Simulation summary

La3Ni2Ga4 (C2/m) by DFT-r2SCAN => enthalpy of formation -0.60 eV per atom